Calculated properties

DFT (PBEsol) run on Ta3Mo2Rh, (010) film, about 13 Å thick ({110} on the underlying cubic axes), with Mn for the outermost Mo finished: DOS near EF (about ±0.2 eV) = 0.804 states/eV per atom
DFT (r2SCAN) run on tetragonal LaInO (lanthanum indium oxide) (space group #129), (100) face, d_slab = 4.0 Å (remark: doubtful) finished: DOS near EF (about ±0.2 eV) = 0.517 states/eV per atom